{"compound": "Bi3FeCr2O12", "space_group": "C2/c", "method": "r2SCAN+U", "hole mass (at 10° from c) [m_e]": 2.0, "hole mass (at 10° from the normal to the bc plane) [m_e]": 6.2, "hole mass (along b) [m_e]": 7.6}
{"compound": "Na3ThTi2Te6", "space_group": "C2/m", "method": "r2SCAN+rVV10", "hole mass (along a) [m_e]": 0.72, "hole mass (along b) [m_e]": 1.1, "hole mass (normal to the ab plane) [m_e]": 12}
{"compound": "GeHF5", "space_group": "Cc", "method": "r2SCAN+rVV10", "hole mass (at 5° from c) [m_e]": 5.8}
{"compound": "MgCd2S3", "space_group": "Imm2", "method": "r²SCAN", "hole mass (along a) [m_e]": 0.49, "hole mass (along c) [m_e]": 1.3, "hole mass (along b) [m_e]": 3.4}
{"compound": "Rb2Cu2PuSe4", "space_group": "C2/m", "method": "r2SCAN+rVV10", "hole mass (along b) [m_e]": 0.56, "hole mass (along a) [m_e]": 4.6}
{"compound": "Ba4GeP4", "space_group": "P4_2/nmc", "method": "r2SCAN+rVV10", "hole mass (in the ab plane) [m_e]": 0.78, "hole mass (along c) [m_e]": 1.9}
{"compound": "CsSrSmBr6", "space_group": "P-31c", "method": "r2SCAN+rVV10", "hole mass (in the ab plane) [m_e]": 11, "hole mass (along c) [m_e]": 2.7}
{"compound": "FrLiZnTe2", "space_group": "I-4m2", "method": "r2SCAN+rVV10", "hole mass (in the ab plane) [m_e]": 0.61, "hole mass (along c) [m_e]": 2.9}
{"compound": "Tl2Rh2SnS6", "space_group": "P-31m", "method": "r²SCAN", "hole mass (in the ab plane) [m_e]": 2.5, "hole mass (along c) [m_e]": 0.37}
{"compound": "KCo(HCO2)3", "space_group": "C2/c", "method": "r2SCAN+U", "hole mass (at 5° from [101]) [m_e]": 3.0, "hole mass (along b) [m_e]": 10, "hole mass (at 20° from [10−1]) [m_e]": 20}
{"compound": "Rb3Bi5Cu2S10", "space_group": "Pnnm", "method": "r2SCAN+rVV10", "hole mass (along c) [m_e]": 0.44}
{"compound": "MnIn2TiO6", "space_group": "R3", "method": "r2SCAN+U", "hole mass (in the ab plane) [m_e]": 2.2, "hole mass (along c) [m_e]": 1.7}